First-principles data

PBE gives Ni3PtSi4 (Pmc2_1) a D(E) averaged from about 0.4 eV below to about 0.4 eV above EF of 0.277 states/eV per atom.
PBEsol gives the (11-20) face of wurtzite AlP (9.7 Å slab) an ionisation energy of 5.81 eV.